{"formula": "gas-phase dissociation Ni(CO)2(NMe3) → Ni(CO)(NMe3) + CO", "xc": "PBE0-D3(BJ)//ωB97X-D3(BJ)", "remark": "not checked against measurements", "ΔE_diss(0 K) [eV]": 1.29}
{"formula": "wz-CoO(0001) with 5.7 bridging OH nm⁻², as a model of the native oxide on cobalt", "case": "reaction [C2H3O2]* + MoCl5 → Cl* + [C2H3O2]MoCl4* at a full inhibitor layer of acetic acid (bound by AcOH + OH* → C2H3O2* + H2O; 5.7 per nm²), 1.40 nm² supercell", "xc": "optB88-vdW//r2SCAN+rVV10", "remark": "not checked against measurements; from a constrained structure, not a true saddle; its electronic state is in doubt; this method nearly closes the oxide's gap", "apparent barrier (transition state vs. separated reactants) [eV]": -0.15}
{"formula": "InGaZnO4", "sg": "P2/m", "case": "Si on Ga's site next to a vacancy of Zn, Ga and Zn ordered in rows, charge -1, C1 symmetry, atom: the defect's Si, with 4 O as neighbours", "xc": "DFT-r2SCAN", "Einstein wavenumber ν̃_E in the stiffest direction with the remaining atoms held fixed [cm-1]": 683, "second-highest vibrational wavenumber from the single-atom partial Hessian (all other atoms frozen) [cm-1]": 628, "lowest vibrational wavenumber from the single-atom partial Hessian (all other atoms frozen) [cm-1]": 543}
{"formula": "α-cristobalite SiO2(101) with 4.9 Si-CH3 per nm²", "case": "surface Si atom (bonded to 3 O, and to O of the adsorbate; 2.3 Å below the adsorbate-free surface's top heavy atom) beside reacted O3 (turned into CH3O3 (with CH3 from the slab, on Si)), coverage 0.61 per nm²", "xc": "HSE06 ΔSCF on r2SCAN+rVV10 geometries", "remark": "its lab check passed, but had no case like this; other products may be lower", "Si 2p3/2 XPS peak position on a binding-energy scale zeroed at the adsorbate-free surface's vacuum level and calibrated with one measured line [eV]": 107.73, "ΔE_B(Si 2p3/2) relative to the substrate line [eV]": 0.27}
{"formula": "amorphous indium gallium zinc oxide with an atomic ratio of In:Ga:Zn = 1:1:2", "case": "O atom (bonded to 2 In and 2 Zn at 1.95 to 2.14 Å), pristine structure from quench run 5", "xc": "LAK on r2SCAN geometries", "remark": "such values missed their lab check; a learned potential made the glass", "¹⁷O quadrupolar coupling constant C_Q [MHz]": -3.25}
{"formula": "aqueous cleavage of the Si-H bond of Si-H on the dimer of a nine-atom cage cut from Si(100) and capped with H (a cluster model of silicon) by OH⁻", "case": "extra explicit waters: 3, etchant: 1 M, mechanism: associative", "xc": "PBE0-D3(BJ)/SMD//B3LYP-D4", "remark": "this method missed its lab check; in ωB97M-V/SMD it lies below a neighboring minimum, so is no barrier from that side", "free energy of the H-transfer transition state TS3 relative to the isolated reactants at 25 °C [kJ mol⁻¹]": 53.5}
{"formula": "amorphous-phase Ga2O3", "case": "O atom (bonded to 3 Ga at 1.87 to 1.92 Å), pristine structure from quench run 2", "xc": "DFT-r2SCAN", "remark": "such values missed their lab check; a learned potential made the glass", "¹⁷O quadrupolar coupling constant C_Q [MHz]": 5.84, "asymmetry parameter of the nuclear quadrupole interaction": 0.20}
{"formula": "the second transition state in the aqueous cleavage of the Si-N bond of Si(NH2)2F-NHSiH3 (a cluster model of silicon nitride) by water", "case": "1 further explicit water, in pure water, associative path; at this point: H transfer", "xc": "B3LYP-D4/C-PCM", "Si–N(leaving group) distance [angstrom]": 1.924, "imag. freq. (abs. value) [cm-1]": 359}
{"formula": "water attack on SiH(SiH3)2-H (a cluster analogue of silicon) with Si–H bond rupture in aqueous media", "case": "extra explicit H2O: 2, medium: pure water, mechanism: direct with no adduct", "xc": "LC-ωPBE-D3(BJ)/SMD//B3LYP-D4", "remark": "this method missed its lab check", "Gibbs energy change ΔG for forming the prereaction complex from the separated reactants at 25 °C [kJ mol⁻¹]": 24.7, "free energy change at 25 °C from the separate reactants to the transition state for Si-O bond making, Si-H bond breaking and 3 H transfers [kJ mol⁻¹]": 148.6, "ΔG(separated reactants → product complex) at 25 °C [kJ mol⁻¹]": -23.4}
{"formula": "Sn in place of one Mo atom 1.5 Å below the Si-terminated Mo3Si(110) surface", "case": "Sn relaxes off the site", "xc": "RPBE on rescaled rev-vdW-DF2 geometries", "remark": "the same calculation in rev-vdW-DF2 missed its lab check on pure metals", "Sn-for-Mo substitution energy vs. α-Sn(s) and Mo(s) [eV]": 1.28, "ΔE_seg (this site minus the equivalent site at 4.1 Å depth) [eV]": -1.63}
{"formula": "cubic Cu", "sg": "No. 225", "case": "freestanding 3.93-nm-thick (100)-oriented thin film, 22 monolayers, 300 K, transport along [011]", "xc": "PBEsol on rescaled r2SCAN geometries", "remark": "not checked against measurements", "ballistic conductance per unit width [G₀/nm]": 59.7, "ballistic electrical conductance divided by cross-section area [×10¹⁵ S/m²]": 1.18, "bulk-normalized ballistic conductance per area": 0.997, "(σ/τ)/(σ/τ)_bulk at equal constant τ": 0.958}
{"formula": "extra lanthanum atom in CH2-bridged organosilicate glass (SiCOH) with a CH2 bridge fraction of 0.25", "case": "q = +1, mean over supercells", "xc": "DD-PBE0 on r2SCAN geometries", "remark": "not checked against measurements; the glass is a bond-switching model; a lower path may be missing; a saddle is unconfirmed", "energy barrier to migrate 10 Å from the most stable site [eV]": 2.94}
{"formula": "bare C54 TiSi2(001) surface", "case": "reaction MoCl5 → MoCl4* + Cl* at a full inhibitor layer of aniline (bound by aniline → C6H6N* + H*; 4.5 per nm²), supercell area 1.57 nm², p_gas = 10 Pa", "xc": "transition-state theory on optB88-vdW//r2SCAN+rVV10", "remark": "not checked against measurements; from a constrained structure, not a true saddle; its electronic state is in doubt; other bonds change too; the adsorbed precursor is ionized, so this holds only at about one per cell; the inhibitors move aside, over an unknown barrier; the product can fall back, so it assumes a further step that takes 1 s; the slab has a lower form; the top may be a constrained point on the way into the layer; with estimated vibrations", "log10 of the net rate per site in s⁻¹ at 250 °C, ignoring competing reactions": -17.4, "log10 of the net rate per site in s⁻¹ at 400 °C, ignoring competing reactions": -14.6, "log10 of the net rate per site in s⁻¹ at 550 °C, ignoring competing reactions": -14.3}
{"formula": "zinc-blende GaP", "sg": "F-43m", "case": "interstitial Cl, in the growth that favours it most, with chemical potentials relative to the elements of -1.4 eV for Cl", "xc": "r2SCAN with HSE06 band edges", "remark": "a lower state may be missing; not checked against measurements", "defect formation energy of the +1 charge state for E_F at the valence band edge [eV]": 2.70, "defect formation energy of the -1 charge state for E_F at the valence band edge [eV]": 5.93, "midgap formation energy [eV]": 3.83}
{"formula": "V_O defect in the interface region of a-Al2O3 on a-InGa3Zn2O8", "case": "1.7 Å into the amorphous InGa3Zn2O8 from interface 2, total charge 0, reaction: the O vacancy + H2 → 2 H on its cations", "xc": "DFT-r2SCAN", "remark": "one path at one site in one model; more than one step, with one saddle converged; not checked against measurements", "E_TS − E_IS [eV]": 1.07, "barrier height for the reverse reaction [eV]": 1.19}
{"formula": "amorphous In-Ga-Zn oxide (In:Ga:Zn = 5:1:6)", "case": "Zn atom (neighbours O at 1.94, 1.95, 1.97 and 2.23 Å; nearest metal Zn at 3.03 Å; 2.9 Å from the defect) at interstitial H (charge +1; as a hydroxyl; nearest metals Zn at 2.6 Å, Zn at 2.6 Å, In at 2.6 Å, Zn at 2.8 Å and Zn at 2.8 Å)", "xc": "LAK on r2SCAN geometries", "remark": "such values missed their lab check; a learned potential made the glass; includes a lasting rearrangement of the glass", "⁶⁷Zn quadrupolar coupling constant C_Q [MHz]": 25.9, "asymmetry parameter of the nuclear quadrupole interaction": 0.17}